{"compound": "zirconium trichloride", "space_group": "No. 12", "system": "temperature: 600, bands: hse06, doping: 20", "method": "Boltzmann transport with scattering in proportion to the density of states (r²SCAN's bands fitted to HSE06's, with spin-orbit coupling)", "Seebeck coefficient at 600 K and an electron concentration of 10²⁰ cm⁻³ with a scattering rate proportional to the density of states [μV/K]": -297, "thermopower at p = 10²⁰ cm⁻³ and T = 600 K with a scattering rate proportional to the density of states [μV/K]": 282}
{"compound": "YTeCl", "space_group": "No. 59", "system": "temperature: 600, bands: hse06, doping: 20", "method": "Boltzmann transport with scattering in proportion to the density of states (r²SCAN's bands fitted to HSE06's, with spin-orbit coupling)", "Seebeck coefficient at 600 K and an electron concentration of 10²⁰ cm⁻³ with a scattering rate proportional to the density of states [μV/K]": -225, "thermopower at p = 10²⁰ cm⁻³ and T = 600 K with a scattering rate proportional to the density of states [μV/K]": 142}
{"compound": "altaite (lead telluride)", "system": "temperature: 600, bands: hse06, doping: 20", "method": "Boltzmann transport with scattering in proportion to the density of states (r²SCAN's bands fitted to HSE06's, with spin-orbit coupling)", "Seebeck coefficient at 600 K and an electron concentration of 10²⁰ cm⁻³ with a scattering rate proportional to the density of states [μV/K]": -9, "thermopower at p = 10²⁰ cm⁻³ and T = 600 K with a scattering rate proportional to the density of states [μV/K]": 26}
{"compound": "lithium hydride", "space_group": "No. 225", "system": "temperature: 600, bands: hse06, doping: 20", "method": "Boltzmann transport with scattering in proportion to the density of states (r²SCAN's bands fitted to HSE06's, with spin-orbit coupling)", "Seebeck coefficient at 600 K and an electron concentration of 10²⁰ cm⁻³ with a scattering rate proportional to the density of states [μV/K]": -156, "thermopower at p = 10²⁰ cm⁻³ and T = 600 K with a scattering rate proportional to the density of states [μV/K]": 266}
{"compound": "HgUO4", "space_group": "No. 166", "system": "temperature: 600, doping: 20", "method": "scattering in proportion to the density of states in r²SCAN with spin-orbit coupling", "Seebeck coefficient at 600 K and an electron concentration of 10²⁰ cm⁻³ with a scattering rate proportional to the density of states [μV/K]": -449, "thermopower at p = 10²⁰ cm⁻³ and T = 600 K with a scattering rate proportional to the density of states [μV/K]": 346}
{"compound": "KAuTe", "space_group": "Pmma", "system": "temperature: 600, doping: 20", "method": "scattering in proportion to the density of states in r²SCAN with spin-orbit coupling", "Seebeck coefficient at 600 K and an electron concentration of 10²⁰ cm⁻³ with a scattering rate proportional to the density of states [μV/K]": -102, "thermopower at p = 10²⁰ cm⁻³ and T = 600 K with a scattering rate proportional to the density of states [μV/K]": 203}
{"compound": "Li4CaAs2", "space_group": "No. 194", "system": "temperature: 600, bands: hse06, doping: 20", "method": "Boltzmann transport with scattering in proportion to the density of states (r²SCAN's bands fitted to HSE06's, with spin-orbit coupling)", "Seebeck coefficient at 600 K and an electron concentration of 10²⁰ cm⁻³ with a scattering rate proportional to the density of states [μV/K]": -233, "thermopower at p = 10²⁰ cm⁻³ and T = 600 K with a scattering rate proportional to the density of states [μV/K]": 77}
{"compound": "kesterite-type Cu2ZnSiTe4", "system": "temperature: 600, doping: 20", "method": "scattering in proportion to the density of states in r²SCAN", "Seebeck coefficient at 600 K and an electron concentration of 10²⁰ cm⁻³ with a scattering rate proportional to the density of states [μV/K]": -62, "thermopower at p = 10²⁰ cm⁻³ and T = 600 K with a scattering rate proportional to the density of states [μV/K]": 178}
{"compound": "sodium hydride", "space_group": "No. 225", "system": "temperature: 600, bands: hse06, doping: 20", "method": "Boltzmann transport with scattering in proportion to the density of states (r²SCAN's bands fitted to HSE06's, with spin-orbit coupling)", "Seebeck coefficient at 600 K and an electron concentration of 10²⁰ cm⁻³ with a scattering rate proportional to the density of states [μV/K]": -202, "thermopower at p = 10²⁰ cm⁻³ and T = 600 K with a scattering rate proportional to the density of states [μV/K]": 389}
{"compound": "As2Te2Se", "space_group": "No. 166", "system": "temperature: 600, doping: 20", "method": "scattering in proportion to the density of states in r²SCAN", "Seebeck coefficient at 600 K and an electron concentration of 10²⁰ cm⁻³ with a scattering rate proportional to the density of states [μV/K]": -94, "thermopower at p = 10²⁰ cm⁻³ and T = 600 K with a scattering rate proportional to the density of states [μV/K]": 80}
{"compound": "uranyl bromide", "space_group": "No. 139", "system": "temperature: 600, doping: 20", "method": "scattering in proportion to the density of states in r²SCAN with spin-orbit coupling", "Seebeck coefficient at 600 K and an electron concentration of 10²⁰ cm⁻³ with a scattering rate proportional to the density of states [μV/K]": -321, "thermopower at p = 10²⁰ cm⁻³ and T = 600 K with a scattering rate proportional to the density of states [μV/K]": 150}
{"compound": "alpha-gallium germanium telluride", "system": "temperature: 600, doping: 20", "method": "scattering in proportion to the density of states in PBEsol with spin-orbit coupling", "Seebeck coefficient at 600 K and an electron concentration of 10²⁰ cm⁻³ with a scattering rate proportional to the density of states [μV/K]": 1, "thermopower at p = 10²⁰ cm⁻³ and T = 600 K with a scattering rate proportional to the density of states [μV/K]": 30}
{"compound": "NaCuTe", "space_group": "No. 129", "system": "temperature: 600, doping: 20", "method": "scattering in proportion to the density of states in r²SCAN with spin-orbit coupling", "Seebeck coefficient at 600 K and an electron concentration of 10²⁰ cm⁻³ with a scattering rate proportional to the density of states [μV/K]": 28, "thermopower at p = 10²⁰ cm⁻³ and T = 600 K with a scattering rate proportional to the density of states [μV/K]": 88}